Relaxed structures from a DFT study of the aqueous cleavage of the In-P bond of In(OH)2(H2O)-PH2 (a cluster model of InP) by acid hydrolysis with H3O⁺; 2 further explicit waters, hydrolysis

They can include metastable forms and fragments. Learned potentials proposed many of the starting structures.

The reactants' complex (13 H, 1 In, 6 O and 1 P atoms, charge +1, singlet), relaxed in B3LYP-D4 in a continuum of water:
21
pbc="F F F"
O 2.006 -0.342 -0.075
In 0.346 -1.404 0.921
O -0.918 -1.529 -0.702
O 1.423 1.07 -2.185
P 1.202 -3.024 2.609
O -1.27 2.302 0.141
O -0.419 0.478 1.804
O -1.249 0.698 -2.026
H 2.75 -0.919 -0.314
H -1.706 -2.052 -0.489
H 0.434 1.017 -2.242
H 1.789 0.212 -0.898
H 1.268 -2.015 3.61
H -0.112 -3.436 2.967
H -2.158 2.61 0.381
H -1.382 1.803 -0.709
H 0.204 0.901 2.418
H -0.743 1.199 1.168
H 1.625 2.009 -2.053
H -1.874 0.619 -2.762
H -1.213 -0.198 -1.565

The products' complex (13 H, 1 In, 6 O and 1 P atoms, charge +1, singlet), relaxed in B3LYP-D4 in a continuum of water:
21
pbc="F F F"
O 0.718 -0.853 0.129
In -0.524 0.645 1.176
O -1.834 1.519 -0.117
O 1.178 2.115 0.803
P -1.208 -1.53 -2.475
O -0.12 0.647 3.173
O -2.062 -1.065 1.361
O 2.997 0.512 -0.423
H 0.26 -1.158 -0.692
H -1.435 2.323 -0.484
H 1.512 2.526 1.617
H 1.953 1.665 0.38
H -1.21 -2.595 -3.409
H -1.39 -0.493 -3.423
H -0.804 0.146 3.644
H 1.595 -0.484 -0.155
H -2.391 -1.386 0.503
H 3.821 0.262 0.025
H -1.729 -1.854 1.822
H -2.574 -1.643 -2.113
H 3.246 0.701 -1.342

An intermediate (13 H, 1 In, 6 O and 1 P atoms, charge +1, singlet), relaxed in B3LYP-D4 in a continuum of water:
21
pbc="F F F"
O 0.637 -0.923 -1.744
In -0.007 -0.052 0.016
O 1.92 -0.66 1.125
O -1.913 0.671 -1.075
P 0.546 2.457 0.403
O -1.107 -1.09 1.42
O 0.697 -1.608 3.299
O -0.979 0.194 -3.531
H 1.603 -0.884 -1.814
H 1.647 -1.089 1.987
H -1.758 0.532 -2.054
H -2.695 0.142 -0.845
H 0.302 3.274 -0.713
H 1.878 2.745 0.744
H -0.105 -1.48 2.716
H -1.945 -0.638 1.605
H 2.43 -1.328 0.638
H 0.748 -2.56 3.47
H -0.197 3.07 1.425
H -1.424 -0.483 -4.064
H -0.278 -0.29 -3.008

An intermediate (13 H, 1 In, 6 O and 1 P atoms, charge +1, singlet), relaxed in B3LYP-D4 in a continuum of water:
21
pbc="F F F"
O 0.921 -0.395 -1.385
In 0.08 -0.17 0.516
O 2.058 -1.032 1.401
O -1.899 0.51 -0.452
P 0.801 2.407 0.907
O -0.793 -0.289 2.387
O -0.55 -2.384 0.147
O -1.253 -0.324 -2.902
H 1.555 0.317 -1.56
H 2.836 -0.884 0.837
H -1.862 0.241 -1.413
H -2.681 0.078 -0.071
H 1.926 2.628 1.723
H -0.152 3.245 1.517
H -1.423 -2.609 0.51
H -0.855 -1.216 2.66
H 2.295 -0.671 2.272
H -0.592 -2.618 -0.795
H 1.138 3.156 -0.236
H -1.203 0.354 -3.592
H -0.346 -0.344 -2.472

The products' complex (13 H, 1 In, 6 O and 1 P atoms, charge +1, singlet), relaxed in B3LYP-D4 in a continuum of water:
21
pbc="F F F"
O 1.049 0.814 -1.227
In -0.222 -0.871 -0.331
O -1.213 -1.233 -2.094
O 1.368 -2.425 -0.983
P 1.067 3.136 1.149
O 0.791 -0.584 1.43
O -1.457 -2.599 0.593
O -1.894 0.58 0.364
H 0.687 1.171 -2.056
H -1.352 -0.397 -2.564
H 1.448 -2.516 -1.947
H 2.265 -2.23 -0.663
H 1.927 2.978 2.264
H -0.143 3.08 1.886
H 0.284 -0.962 2.165
H 1.117 1.583 -0.612
H -1.929 -3.131 -0.07
H -2.441 0.932 -0.358
H -0.929 -3.233 1.107
H 1.145 4.551 1.096
H -1.569 1.356 0.851

The products' complex (13 H, 1 In, 6 O and 1 P atoms, charge +1, singlet), relaxed in B3LYP-D4 in a continuum of water:
21
pbc="F F F"
O 1 0.812 -1.275
In -0.241 -0.874 -0.332
O -1.262 -1.258 -2.072
O 1.398 -2.386 -0.953
P 1.097 3.076 1.156
O 0.774 -0.628 1.435
O -1.478 -2.604 0.583
O -1.911 0.566 0.39
H 0.606 1.183 -2.082
H -1.119 -0.532 -2.698
H 1.472 -2.494 -1.916
H 2.292 -2.153 -0.647
H 1.996 2.877 2.233
H -0.086 2.97 1.931
H 0.14 -0.488 2.153
H 1.096 1.571 -0.652
H -1.903 -3.178 -0.078
H -2.486 0.882 -0.327
H -0.959 -3.2 1.149
H 1.156 4.492 1.167
H -1.584 1.366 0.836

The reactants' complex (13 H, 1 In, 6 O and 1 P atoms, charge +1, singlet), relaxed in B3LYP-D4 in a continuum of water:
21
pbc="F F F"
O 1.805 1.025 -0.274
In -0.136 0.005 0.558
O -1.017 0.647 -1.218
O 1.046 0.877 -2.844
P 0.809 -0.731 2.764
O -0.715 2.187 1.311
O 0.355 -1.988 -0.69
O -2.337 -0.833 1.08
H 2.609 0.53 -0.051
H -1.702 0.021 -1.494
H 0.17 0.799 -2.358
H 1.741 1.022 -1.268
H 0.262 -2.041 2.66
H 2.059 -1.101 2.195
H -0.973 2.226 2.247
H -1.458 2.578 0.821
H 0.616 -1.785 -1.604
H 1.098 -2.49 -0.317
H 0.996 1.704 -3.348
H -2.907 -0.955 0.303
H -2.321 -1.697 1.524
